| formula | symmetry | system | method | energy relative to the unstrained cell [meV/atom] | mean in-plane stress, positive in tension [GPa] |
|---|---|---|---|---|---|
| triclinic BeNa$_{2}$GeSe$_{3}$S | No. 1 | +0.75% isotropic strain within the (001) plane | PET-OMat-S (machine-learned potential) | 0.557 | 0.515 |
| SiGe | P63mc | +1% biaxial strain in the (10-10) plane, other dimensions held | revTPSS | 2.622 | 1.938 |
| CeCuGe | P63/mmc | +0.8% biaxial strain in the (0001) plane | PET-OMat-S (machine-learned potential) | 0.957 | 0.926 |
| hexagonal Hf$_{2}$N$_{2}$Se | No. 194 | -0.75% isotropic strain within the (0001) plane | r2SCAN | 1.947 | -2.820 |